{"formula": "ordered LaHf₀.₅Zr₀.₅Pt", "sg": "Ibam", "xc": "HISS", "density of states within about 0.4 eV of the Fermi level [states/eV per atom]": 0.701}
{"formula": "Sr₂LaNbN₄", "sg": "Pmn2₁", "case": "neutral point defect V_N (site 2 of 3), 32-site supercell", "xc": "r2SCAN meta-GGA", "remark": "doubtful: the result may have an error that comes from the set-up or the analysis", "mean outward shift of the defect site's first shell of neighbours [Å]": 0.193}
{"formula": "TlF", "case": "(010) film, about 9 Å thick, with K for the outermost Tl", "xc": "HSEsol", "ionization energy [eV]": 5.42}
{"formula": "Pd₅Ni₇", "sg": "C2/m", "xc": "DFT (PBEsol)", "calculated band gap [eV]": 0.00}
{"formula": "ZrCuSn(112̄0) surface", "sg": "P6₃mc", "case": "d_slab = 6.6 Å", "xc": "HSE06 hybrid DFT", "density of states within about 0.2 eV of the Fermi level [states/eV per atom]": 0.620}
{"formula": "Te3SeO8", "sg": "C2", "xc": "DFT (PBEsol)", "remark": "doubtful", "mean electron effective mass [m_e]": 0.92}
{"formula": "full-Heusler HfNi2Sn", "sg": "Fm-3m", "xc": "AM05", "density of states within about 0.4 eV of the Fermi level [states/eV per atom]": 0.573}
{"formula": "RbKCd2As2", "sg": "No. 164", "case": "neutral antisite K on the Rb sublattice, 24 atoms per supercell, pure elements as reference", "xc": "DFT-LDA", "remark": "doubtful: it includes the strain energy of another functional's geometry", "formation energy [eV]": 0.06}